[rev-vdW-DF2//r²SCAN+rVV10] OH-terminated amorphous TiO2 (4.1 OH nm⁻²), reaction O-H* + MoCl5 → O-MoCl4* + HCl, 1.46 nm² supercell (remark: r2SCAN+rVV10 missed its lab check on barriers; one patch of a glass that a learned potential made): TS energy relative to separated reactants = -0.71 eV
[r²SCAN+rVV10] amorphous HfO2 with 6.7 OH per nm², reaction Hf(NMe2)4 → HfC8H24N4(H)* (in which the surface's O-H bond parts, with what it took from the surface in brackets; Hf(NMe2)4 = tetrakis(dimethylamido)hafnium) at a full inhibitor layer of (dimethylamino)trimethylsilane (bound by SiMe3(NMe2) + H* → SiC3H9* + C2H7N; 2.5 per nm²), less one molecule per cell,, 1.19 nm² cell (remark: not checked against measurements; from a constrained structure, not a true saddle; one patch of a glass that a learned potential made): TS energy relative to separated reactants = -0.86 eV, ETS − EIS, with the adsorbed state as initial state (IS) = 0.18 eV, inhibitor-induced shift in transition-state energy (inhibited minus uninhibited surface, each at its best site) = 1.59 eV
[optB88-vdW//r²SCAN+rVV10] amorphous Al2O3 with 7.2 OH per nm², reaction [C5H7O2]* + MoO2Cl2 → Cl* + [C5H7O2]MoO2Cl* at a full inhibitor layer of acetylacetone (enol) (bound by Hacac + OH* → C5H7O2* + H2O; 3.6 per nm²), 1.11 nm² cell (remark: not checked against measurements; from a constrained structure, not a true saddle; one patch of a glass that a learned potential made; the slab has a lower form): TS energy relative to separated reactants = 0.74 eV, ETS − EIS, with the adsorbed state as initial state (IS) = 1.27 eV
[optB88-vdW//r²SCAN+rVV10] bare Ru(0001), reaction [C4H9S]* + Ti(NMe2)4 → NMe2* + [C4H9S]Ti(NMe2)3 (Ti(NMe2)4 = tetrakis(dimethylamido)titanium) at a full inhibitor layer of butanethiol (bound by BuSH → C4H9S* + ½ H2; 5.7 per nm²), less one molecule per cell,, 1.57 nm² cell (remark: not checked against measurements; from a constrained structure, not a true saddle): TS energy relative to separated reactants = 3.40 eV, ETS − EIS, with the adsorbed state as initial state (IS) = 4.26 eV